Simulation summary

tetragonal niobium trialuminide (I4/mmm), Ca diffusion via vacancies, on the Al sublattice, in a pair with one Al vacancy by r²SCAN => Bader charge of Ca (in the lowest state) 1.07 e, magnetic moment of Ca (in the lowest state) 0 μB, relaxation volume (in the lowest state) 11.1 Å³, shortest Ca-Nb distance (in the lowest state) 2.85 Å, shortest Ca-Al distance (in the lowest state) 2.92 Å